Computed values

At the DFT (r2SCAN) level, Be replacing Hf in ordered Hf₀.₅Zr₀.₅O₂ (No. 2) (atomically ordered alloy) (remark: this charge state isn't settled) shows a shortest Be–O separation, defect charge +2 of 1.66 Å, an off-centre displacement of the Be atom at charge +2 of 0.91 Å, a shortest Be–O separation, defect charge +1 of 1.60 Å, an off-centre displacement of the Be atom at charge +1 of 0.94 Å, a shortest Be–O separation, defect charge -1 of 1.53 Å and an off-centre displacement of the Be atom at charge -1 of 1.09 Å. At the hybrid DFT (HSE06) level, Be replacing Ba in rhombohedral BaTiO₃ shows a shortest Be–O separation, defect charge +2 of 1.54 Å, an off-centre displacement of the Be atom at charge +2 of 1.45 Å, a shortest Be–O separation, defect charge 0 of 1.56 Å and an off-centre displacement of the Be atom at charge 0 of 1.55 Å.